Computed values

Zn4SbBr5 [Pmm2] by r2SCAN+rVV10 -> density 4.51 g/cm³, energy relative to the most stable decomposition products 42 meV atom⁻¹, cohesive energy 2.42 eV per atom
tetragonal Sr2MnZnSb2F2 [P-4m2] by r2SCAN -> density 5.46 g/cm³, energy relative to the most stable decomposition products -5 meV atom⁻¹, cohesive energy 3.92 eV per atom
monoclinic MoReO2Br4 [Cm] by optB86b-vdW -> density 6.19 g/cm³, total DOS at the Fermi energy 0.341 per eV per atom
TiPtSi [Pnma] by r2SCAN -> density 10.17 g/cm³, energy relative to the most stable decomposition products -128 meV atom⁻¹, cohesive energy 6.08 eV per atom, total DOS at the Fermi energy 0.14 per eV per atom
cubic LaMgRh2 [Fm-3m] by r2SCAN -> density 8.07 g/cm³, energy relative to the most stable decomposition products 101 meV atom⁻¹, cohesive energy 4.67 eV per atom, total DOS at the Fermi energy 0.44 per eV per atom
tetragonal Sr2IrH5 [I4mm] by r2SCAN -> density 5.57 g/cm³, energy relative to the most stable decomposition products -46 meV atom⁻¹ [experiment: Sr2IrH5 (fluorite-type metal lattice, Fm-3m): density = 5.46 g/cm³]
cubic IrZn [Pm-3m] by r2SCAN -> density 15.81 g/cm³, energy relative to the most stable decomposition products 69 meV atom⁻¹, cohesive energy 4.47 eV per atom, total DOS at the Fermi energy 0.79 per eV per atom
orthorhombic RhPS [Pca2_1] by r2SCAN -> density 6.06 g/cm³, energy relative to the most stable decomposition products -215 meV atom⁻¹, cohesive energy 4.80 eV per atom [experiment: RhPS (pyrite type): density = 6.14 g/cm³ (298 K, X-ray density)]
Cs2Mo3O9(SeO3) [P63] by r2SCAN -> density 4.70 g/cm³, energy relative to the most stable decomposition products -33 meV atom⁻¹, cohesive energy 5.05 eV per atom
Zr6FeBi2 [P-62m] by r2SCAN -> density 8.44 g/cm³, energy relative to the most stable decomposition products -18 meV atom⁻¹, cohesive energy 5.16 eV per atom, total DOS at the Fermi energy 0.62 per eV per atom
rhombohedral AgPbF3 [R3c] by r2SCAN -> density 7.76 g/cm³, energy relative to the most stable decomposition products 23 meV atom⁻¹, cohesive energy 3.64 eV per atom
rhombohedral Sn3Ir2Te3 [R-3], NSP calculation by r2SCAN+rVV10 -> density 9.03 g/cm³, cohesive energy 4.55 eV per atom
orthorhombic Na2H2SeS [Pmc2_1] by r2SCAN -> density 1.87 g/cm³, energy relative to the most stable decomposition products 7 meV atom⁻¹, cohesive energy 2.80 eV per atom
tetragonal PdTe5 [P4/mmm] by PBEsol -> density 7.41 g/cm³, total DOS at the Fermi energy 0.64 per eV per atom
triclinic Bi(BF4)F2 [P1] by r2SCAN+rVV10 -> density 5.45 g/cm³, energy relative to the most stable decomposition products 17 meV atom⁻¹, cohesive energy 4.62 eV per atom
orthorhombic CaSn2F6 [Pnnm] by r2SCAN -> density 3.85 g/cm³, energy relative to the most stable decomposition products 55 meV atom⁻¹, cohesive energy 4.51 eV per atom